DFT results

We ran r2SCAN meta-GGA on the (103) facet of calcium chromium nickel arsenide CaCrNiAs₂ (I-4m2, tetragonal) (Cr termination above As) and found that its electron work function is 3.78 eV.
We ran r2SCAN meta-GGA on the (110) facet of Sc-Cu-Sn compound ScCu₄Sn (F-43m, cubic) (half a layer of Cu termination above ScCu₂Sn) and found that its electron work function is 4.24 eV.
We ran r2SCAN meta-GGA on the (110) facet of famatinite (Cu₃SbS₄) (half a layer of S termination above CuSbS₂) and found that its electron work function is 5.34 eV.
We ran r2SCAN+rVV10 on the (001) facet of Y-Ag-Bi compound YAgBi₂ (P4/nmm, tetragonal) (Y termination above Bi) and found that its electron work function is 3.09 eV.
When the (100) facet of Sc-Hf-Co-Ir compound ScHfCoIr (F-43m, cubic) (half a layer of CoIr termination above ScHf) is calculated with r2SCAN meta-GGA, the electron work function is 4.11 eV.
When the (100) facet of Tm-Ni-Sn compound Tm₂Ni₂Sn (P4/mbm, tetragonal) (Tm termination above Ni) is calculated with r2SCAN meta-GGA, the electron work function is 3.15 eV.
When the (201) facet of Zr-Co-In compound Zr₂Co₂In (P4/mbm, tetragonal) (Co termination above Zr) is calculated with r2SCAN meta-GGA, the electron work function is 4.00 eV.
We ran r2SCAN meta-GGA on the (100) surface of CaY4Ag5 (P4/mmm) (ending in 3 Ag (out of 5 Ag) over CaY4) and found that its electron work function is 3.81 eV.
We ran r2SCAN meta-GGA on the (100) facet of holmium ruthenium germanide Ho₃Ru₂Ge₃ (Cmcm, orthorhombic) (Ho₃Ru₂Ge₃ termination above Ho₃Ru₂Ge₃) and found that its electron work function is 4.18 eV.
When the (100) facet of CsCl-type LaCd (Pm-3m, cubic) (Cd termination above La) is calculated with r2SCAN meta-GGA, the electron work function is 3.91 eV.
We ran r2SCAN meta-GGA on the (0001) surface of Hf2ZrC3 (P-3m1) (ending in half a plane of Zr over C) and found that its electron work function is 2.65 eV.
When the (10-14) facet of Gd₂CCl (R-3m, rhombohedral) (Gd termination above CCl) is calculated with r2SCAN meta-GGA, the electron work function is 2.82 eV.
When the (0001) facet of hafnium iron germanide HfFeGe (P-62m, hexagonal) (Hf₃Ge termination above Fe₃Ge₂) is calculated with r2SCAN meta-GGA, the electron work function is 3.89 eV.
We ran r2SCAN meta-GGA on the (101) surface of CePd2As2 (I4/mmm) (ending in Pd over As) and found that its electron work function is 4.73 eV.
When the (110) facet of Pr-Tl compound Pr₅Tl₃ (I4/mcm, tetragonal) (Pr₂Tl₂ termination above 2 Pr) is calculated with r2SCAN meta-GGA, the electron work function is 3.40 eV.
When the (131) surface of MgHf5N6 (C2/m) (ending in MgHf5N6 over MgHf5N6) is calculated with r2SCAN meta-GGA, the electron work function is 1.94 eV.
When the (001) facet of Y-Rh-Ir compound Y₅Rh₄Ir (P4/mmm, tetragonal) (half a layer of Rh termination above Y and Ir) is calculated with r2SCAN meta-GGA, the electron work function is 3.59 eV.
When the (100) facet of Fe-Co-Sn compound FeCoSn₂ (P2/m, monoclinic) (half a layer of Fe termination above Co) is calculated with r2SCAN meta-GGA, the electron work function is 4.00 eV.
When the (100) surface of DyCoIn5 (P4/mmm) (ending in half a plane of In over DyCoIn2) is calculated with r2SCAN meta-GGA, the electron work function is 4.23 eV.
We ran r2SCAN meta-GGA on the (110) facet of titanium tantalum nitride Ti₃TaN (Pm-3m, cubic) (TiTaN termination above 2 Ti) and found that its electron work function is 3.08 eV.
We ran r2SCAN meta-GGA on the (001) facet of Zr-In compound ZrIn₃ (I4/mmm, tetragonal) (ZrIn termination above 2 In) and found that its electron work function is 4.02 eV.
When the (100) facet of Ba-Pd-Bi compound BaPd₂Bi₂ (P2₁/m, monoclinic) (Pd termination above BaPdBi) is calculated with r2SCAN+rVV10, the electron work function is 3.77 eV.
When the (100) facet of Pd-Be compound PdBe₅ (F-43m, cubic) (2 Be termination above Pd) is calculated with r2SCAN meta-GGA, the electron work function is 4.79 eV.
We ran r2SCAN meta-GGA on the (001) surface of HoNi2Ge2 (I4/mmm) (ending in Ge over 2 Ni) and found that its electron work function is 4.56 eV.